formula & symmetry & system & functional & result \\
\hline
Y$_{3}$AlO$_{6}$ & #36 & oxygen vacancy, 8b site (0.16, 0.02, 0.27) & r2SCAN with HSE06 band edges & unpaired electrons (charge +2) 0.00; unpaired electrons (charge +1) 1; unpaired electrons (charge 0) 0.00; unpaired electrons (charge -1) 1 \\
Mg$_{2}$Ga$_{5}$ & #139 & (100) face, outermost layer MgGa, subsurface MgGa and, on the other side, outermost layer 3 Ga, subsurface MgGa & r2SCAN & mean surface energy 0.79 J/m²; mean tensile surface stress averaged over directions 1.1 N/m \\